First-principles data

| Compound | Space group | Case | Functional | Remark | Vertical photoluminescence energy for hole capture at charge -5 [eV] |
|---|---|---|---|---|---|
| HfZrO4 | Pc | Sb on Hf's site, net spin 1 μB at charge -4 and 0 μB at charge -5 | DFT-HSE06 | one charge is never the lowest (negative U); the same atoms are lower as another defect; an unsure charge correction; the host also self-traps holes; such energies were too low in their lab check | 3.58 |